Simulation summary

formula & case & functional & remark & result \\
\hline
amorphous In-Ga-Zn oxide (In:Ga:Zn = 1:2:1) & Ga atom (neighbours O at 1.82, 1.82, 1.85 and 1.86 Å; nearest metal In at 2.81 Å; 2.46 Å from the defect) at interstitial H (charge 0; as unbonded H; nearest metals Zn at 2.3 Å, Ga at 2.5 Å, Zn at 2.7 Å, Ga at 2.7 Å and In at 2.7 Å) & LAK on r²SCAN geometries & a learned potential made the glass; this form is never the stable one in HSE06 & s-orbital spin population in the atom's PAW sphere -0.003 electrons; p-orbital spin population in the atom's PAW sphere -0.005 electrons; net spin of d character in the atom's projector augmented-wave sphere 0.000 electrons \\
zinc-blende Si$_{0.5}$Ge$_{0.5}$ & interstitial vanadium atom, ordered alloy, total magnetic moment 3 μB for q = +2 and 4 μB for q = +1 & DFT-r2SCAN & such energies were too low in their lab check & vertical emission energy for radiative electron capture at charge state +2 0.51 eV; vertical absorption energy for exciting an electron from the defect at charge +1 to the conduction band 0.54 eV; vertical photoluminescence energy for hole capture at charge +1 0.23 eV; Franck-Condon photoionization energy for hole release from charge +2 0.26 eV \\